First-principles data

Cu3IrZn8 (Pm-3m, cubic) by PET-OMat-S (machine-learned potential) (remark: without LO-TO splitting) -> ω_max(Γ) 199 cm^-1
ordered Hg0.4Zn0.6S0.2Te0.8 (R3m, rhombohedral) by Stillinger-Weber (force field) (remark: without LO-TO splitting) -> ω_max(Γ) 390 cm^-1
WRu4 (I4/m, tetragonal) by DFT-HSE06 (remark: without LO-TO splitting) -> ω_max(Γ) 243 cm^-1
ordered Hf0.5Zr0.5TiMnRu (P-4m2, tetragonal) by DFT-PBEsol (remark: without LO-TO splitting) -> ω_max(Γ) 288 cm^-1